Simulation summary

Ga substituting for Si in Sc5SiS4 (I4/m, no. 87) (site fraction 1/4) was studied in r²SCAN+rVV10, where its near-Fermi-level density of states (DOS, window half-width ≈ 0.4 eV) equals 0.394 states/eV per atom.
Within GAM, the (110) surface plane of TiRu3Al2 (P4/mmm, no. 123) (8.5 Å thick) is found to have a work function φ of 4.47 eV.